First-principles data

vdW-DF2 run on PhSH adsorbed on bare θ-TaN(0001), ending in Ta, not dissociated, surface concentration 1.12E14 cm-2 (remark: the surface is metastable, as it has a lower form; at best metastable, as a reacted form is lower in r2SCAN+rVV10) finished: shortest C(adsorbate)-Ta(surface) bond length = 2.27 Å